DFT results

Crystal	Space group	System	Functional	Result
GdPt8Sn	P4/m	-	GGA-PBE	average volume per atom 17 Å^3/atom
tetragonal BaIrSi	P4/nmm, No. 129	-	optB86b-vdW	E_form -0.7 eV atom⁻¹
BiMoBO6	P21	-	r2SCAN+rVV10	magnetization M 0.0 μB per atom
orthorhombic CaTi₂O₄	Cmcm, No. 63	double counting: following, kelvin: 600	PBEsol+DMFT at 600 K, paramagnetic	computed paramagnetic-phase band gap from dynamical mean-field theory 0.0 eV; mass renormalisation factor within DMFT 1.5; linear specific-heat coefficient γ (DMFT, per f.u.) 10.8 mJ/(mol K²); largest long-lived local moment along one axis in paramagnetic DMFT 0.2 μB; maximum DMFT instantaneous local moment √⟨m_z²⟩ 1.33 μB
rhombohedral Li₃BiO₃	R3̄, No. 148	-	HSEsol	magnetization M 0.0 μB per atom
cubic ScIrZn₂	Fm3̄m, No. 225	-	GGA-PBE	average volume per atom 15 Å^3/atom
hexagonal Y₂ScB₄N	P6₃/mmc, No. 194	-	r²SCAN	average volume per atom 12 Å^3/atom
rhombohedral La₆Ge₂As₇	R3̄, No. 148	NM calculation	r²SCAN	average volume per atom 27 Å^3/atom